compound & symmetry & case & method & remark & result \\
\hline
AgCs$_{3}$K$_{2}$Sb$_{2}$ & R$\bar{3}$m & - & DFT (LDA) & doubtful: it includes the strain energy of another functional's geometry & energy of formation -0.46 eV per atom \\
ClOSc & Pmmn & free-standing 2D crystal, 2 ML & r2SCAN+D3(BJ) & doubtful & hole mass (harmonic mean over directions) 0.738 m_e \\
CsYMnBr6 & P312 & (11-20) surface, 3.5 Å film & DFT-r2SCAN & - & electron affinity 2.86 eV \\
CoMn$_{2}$Ni & C2/m & - & MEAM (force field) & - & transverse speed of sound in a polycrystal 2.680 km/s; elastic Debye temperature 396.0 K \\
LaPt$_{3}$Sb & I4mm & (100) surface, d$_{slab}$ = 8.3 Å & DFT-PBEsol & - & surface energy 1.12 J/m² \\
Mg2SnSiN4 & I-4 & Sb substituting for Si, under -1.5% of biaxial strain in the (001) plane, 1 in 4 & PET-OMat-S (machine-learned potential) & - & substitution energy 4.50 eV \\
Ca$_{2}$Mg$_{9}$Sr & R$\bar{3}$m & neutral Mg vacancy (site 3 of 3), supercell size: 48 atoms & r2SCAN+D3(BJ)-ATM & - & density of states within about 0.4 eV of the Fermi level 0.575 states/eV per atom \\
In$_{3}$Sr$_{5}$ & Fmmm & substitutional Cd on the In site (site 1 of 3), sublattice concentration 1/12 & N12 & - & density of states within about 0.4 eV of the Fermi level 1.054 states/eV per atom \\
Al$_{2}$CaPtZn & I4mm & - & DFT-HSE06 & - & density of states within about 0.4 eV of the Fermi level 0.403 states/eV per atom \\
AgAl & I4mm & - & mBEEF & - & density of states within about 0.4 eV of the Fermi level 0.347 states/eV per atom \\
MnO$_{6}$PbTe & P312 & (11$\bar{2}$0) surface, d$_{slab}$ = 5.1 Å & DFT-PBEsol & not the ground state & net moment 0.33 μB per atom \\
Sr5Ag3 & Fmmm & neutral Sr interstitial, 32-atom cell & AM05 & - & density of states within about 0.4 eV of the Fermi level 0.704 states/eV per atom \\
6H-BaFeO$_{3}$ & P6$_{3}$/mmc & substitutional La on the Ba site (site 2 of 2), sublattice concentration 1/6 & MS-PBEl & doubtful: it includes the strain energy of another functional's geometry & substitution energy -2.14 eV \\
Ge$_{4}$Ni$_{3}$ & C2/m & (001) surface, d$_{slab}$ = 9.3 Å & DFT-r2SCAN & - & work function 4.51 eV \\
La3RhSe2 & - & (001) film, about 9 Å thick (on the ordered crystal's own axes), with S for the outermost Se & DFT-HSE06 & - & calculated band gap 0.00 eV \\
MgIr2 & P63/mmc & neutral Ir vacancy (12-fold site), 36-atom cell & r2SCAN+D3(BJ)-ATM & - & density of states within about 0.4 eV of the Fermi level 0.653 states/eV per atom \\